Q: What does HSE06 on r2SCAN geometries give for an O atom (bonded to 3 In and 1 Zn; 3.74 Å from the defect) at interstitial H (charge -1; as H on metal; nearest metals In at 1.9 Å, In at 1.9 Å, In at 3.1 Å, In at 3.3 Å and Zn at 3.4 Å) in non-crystalline In-Zn oxide of metal composition In:Zn = 5:1 (remark: such values missed their lab check; a learned potential made the glass; usually not the lowest form at this charge)?
A: The quadrupole coupling C_Q of ¹⁷O is 3.19 MHz.

Task: estimate the DFT-r2SCAN result for an O atom (bonded to 3 Ga; 3.00 Å from the defect) at an O vacancy (charge 0; the missing O was bonded to 3 Ga; nearest metals Ga at 1.6 Å, Ga at 1.8 Å, Ga at 2.1 Å, Ga at 3.1 Å and Ga at 3.3 Å) in glassy Ga2O3 (remark: such values missed their lab check; a learned potential made the glass).
Answer: quadrupole coupling C_Q of ¹⁷O 5.46 MHz and field-gradient asymmetry η 0.57

Q: What does LAK on r2SCAN geometries give for an O atom (bonded to 4 In; 2.76 Å from the defect) at an O vacancy with one H 6.8 Å away (charge +1; as H on metal; the missing O was bonded to 2 In, 1 Ga and 1 Zn; the metals nearest to the vacant site are Zn at 1.9 Å, In at 1.9 Å, Ga at 2.3 Å, In at 2.5 Å and In at 3.4 Å) in amorphous In-Ga-Zn-O (In:Ga:Zn = 3:2:1) (remark: such values missed their lab check; a learned potential made the glass; includes a lasting rearrangement of the glass)?
A: The quadrupole coupling C_Q of ¹⁷O is 2.20 MHz.

Task: estimate the LAK on r2SCAN geometries result for an O atom (bonded to 2 In and 1 Zn; 3.01 Å from the defect) at an O vacancy with one H 3.0 Å away (charge -1; as H on metal; the missing O was bonded to 1 In and 2 Zn; the metals nearest to the vacant site are In at 1.5 Å, Zn at 1.7 Å, Zn at 2.6 Å, Ga at 3.1 Å and Zn at 3.1 Å) in amorphous In-Ga-Zn-O (In:Ga:Zn = 1:1:4) (remark: such values missed their lab check; a learned potential made the glass; metals trap two of the electrons, and in HSE06 such forms are almost never as stable as charge +1).
Answer: quadrupole coupling C_Q of ¹⁷O 4.47 MHz

Task: estimate the DFT-r2SCAN result for an O atom (bonded to 1 Ga and 3 Zn; 2.81 Å from the defect) at an O vacancy with one H 2.9 Å away (charge -1; as H on metal; the missing O was bonded to 1 Ga and 3 Zn; the metals nearest to the vacant site are Zn at 1.7 Å, Ga at 1.7 Å, Zn at 1.7 Å, Zn at 2.6 Å and Zn at 2.9 Å) in amorphous In-Ga-Zn-O (In:Ga:Zn = 1:3:6) (remark: such values missed their lab check; a learned potential made the glass; metals trap two of the electrons, and in HSE06 such forms are almost never as stable as charge +1).
Answer: quadrupole coupling C_Q of ¹⁷O 2.33 MHz and field-gradient asymmetry η 0.60

Q: What does DFT-r2SCAN give for an O atom (bonded to 2 In and 1 Ga; 2.50 Å from the defect) at an O vacancy holding one H (charge -1; as H on metal; the missing O was bonded to 2 In and 1 Ga; nearest metals Ga at 1.9 Å, In at 2.1 Å, In at 2.3 Å, In at 3.2 Å and Ga at 3.3 Å) in non-crystalline In-Ga oxide of metal composition In:Ga = 2:1 (remark: such values missed their lab check; a learned potential made the glass; metals trap two of the electrons, and in HSE06 such forms are almost never as stable as charge +1; the sign means little, as η is near 1)?
A: The quadrupole coupling C_Q of ¹⁷O is 3.16 MHz and the field-gradient asymmetry η is 0.98.

Q: What does r2SCAN with semicore states give for an O atom (bonded to 1 Ga and 3 Zn at 1.88 to 2.13 Å) in amorphous Ga-Zn oxide (Ga:Zn = 1:2) (defect-free, quenched sample 3) (remark: such values missed their lab check; a learned potential made the glass)?
A: The quadrupole coupling C_Q of ¹⁷O is -3.07 MHz.

Q: What does LAK on r2SCAN geometries give for an O atom (bonded to 4 Zn; 2.74 Å from the defect) at an O vacancy holding one H (charge -1; as H on metal; the missing O was bonded to 3 In and 1 Zn; nearest metals In at 2.1 Å, In at 2.1 Å, In at 2.4 Å, Zn at 2.4 Å and Zn at 3.0 Å) in glassy InGaZnO4 (remark: such values missed their lab check; a learned potential made the glass; it may ionize in a larger cell; metals trap two of the electrons, and in HSE06 such forms are almost never as stable as charge +1)?
A: The quadrupole coupling C_Q of ¹⁷O is 3.40 MHz.

Q: What does DFT-r2SCAN give for an O atom (bonded to 2 In and 1 Ga; 3.60 Å from the defect) at an O vacancy holding one H (charge -1; as H on metal; the missing O was bonded to 1 In, 1 Ga and 1 Zn; nearest metals Ga at 1.5 Å, In at 1.8 Å, Zn at 2.1 Å, In at 3.6 Å and In at 3.6 Å) in amorphous In-Ga-Zn-O (In:Ga:Zn = 2:1:1) (remark: such values missed their lab check; a learned potential made the glass; it may ionize in a larger cell; metals trap two of the electrons, and in HSE06 such forms are almost never as stable as charge +1)?
A: The quadrupole coupling C_Q of ¹⁷O is 5.02 MHz and the field-gradient asymmetry η is 0.50.

Task: estimate the HSE06 on r2SCAN geometries result for an O atom (neighbours In at 2.11 Å (which has 5 O), In at 2.21 Å (6 O), In at 2.36 Å (6 O), In at 2.45 Å (4 O); 3.62 Å from the defect) at an O vacancy holding one H (charge -1; as H on metal; the missing O was bonded to 1 In and 2 Ga; nearest metals Ga at 1.6 Å, In at 1.7 Å, Ga at 2.1 Å, In at 3.5 Å and In at 3.6 Å) in amorphous In-Ga-Zn oxide (In:Ga:Zn = 4:1:1) (remark: such values missed their lab check; a learned potential made the glass; it may ionize in a larger cell; metals trap two of the electrons, and in HSE06 such forms are almost never as stable as charge +1).
Answer: quadrupole coupling C_Q of ¹⁷O -1.92 MHz and field-gradient asymmetry η 0.67

Task: estimate the LAK on r2SCAN geometries result for an O atom (bonded to 3 Ga at 1.86 to 1.95 Å) (the higher in coupling of 2 such) in non-crystalline Ga-Zn oxide of metal composition Ga:Zn = 2:1 (no defects, quench #5) (remark: such values missed their lab check; a learned potential made the glass).
Answer: quadrupole coupling C_Q of ¹⁷O 5.72 MHz

Q: What does r2SCAN with semicore states give for an O atom (bonded to 3 Ga at 1.84 to 1.89 Å) (the higher in coupling of 2 such) in amorphous In-Ga oxide (In:Ga = 1:5) (defect-free, quenched sample 8) (remark: such values missed their lab check; a learned potential made the glass)?
A: The quadrupole coupling C_Q of ¹⁷O is 4.78 MHz.

Q: What does HSE06 on r2SCAN geometries give for an O atom (bonded to 2 Ga and 1 Zn; 2.77 Å from the defect) at an O vacancy holding two H (charge 0; as two H on metals; the missing O was bonded to 4 In; nearest metals In at 2.1 Å, In at 2.2 Å, In at 2.4 Å, In at 2.6 Å and In at 3.8 Å) in amorphous In-Ga-Zn oxide (In:Ga:Zn = 3:1:1) (remark: such values missed their lab check; a learned potential made the glass; the structure isn't a minimum in HSE06)?
A: The quadrupole coupling C_Q of ¹⁷O is 4.08 MHz.

Q: What does r2SCAN with semicore states give for an O atom (bonded to 3 Ga at 1.87 to 1.93 Å) in amorphous In-Ga oxide (In:Ga = 1:1) (defect-free, quenched sample 5) (remark: such values missed their lab check; a learned potential made the glass)?
A: The quadrupole coupling C_Q of ¹⁷O is 6.35 MHz.

Task: estimate the DFT-r2SCAN result for an O atom (bonded to 2 In and 1 Zn; to 2 In and 2 Zn without the defect; 3.00 Å from the defect) at interstitial H (charge -1; as H on metal; nearest metals Zn at 1.7 Å, In at 1.9 Å, Zn at 2.8 Å, Zn at 3.0 Å and Zn at 3.4 Å) in non-crystalline In-Zn oxide of metal composition In:Zn = 2:1 (remark: such values missed their lab check; a learned potential made the glass; usually not the lowest form at this charge; includes a lasting rearrangement of the glass).
Answer: quadrupole coupling C_Q of ¹⁷O 2.76 MHz and field-gradient asymmetry η 0.74

Task: estimate the DFT-r2SCAN result for an O atom (bonded to 1 Ga and 2 Zn; 3.75 Å from the defect) at an O vacancy (charge +2; the missing O was bonded to 2 Ga and 1 Zn; nearest metals Zn at 2.0 Å, Ga at 2.4 Å, Ga at 3.0 Å, Zn at 3.5 Å and In at 3.6 Å) in amorphous In-Ga-Zn-O (In:Ga:Zn = 1:4:1) (remark: such values missed their lab check; a learned potential made the glass).
Answer: quadrupole coupling C_Q of ¹⁷O 4.55 MHz and field-gradient asymmetry η 0.52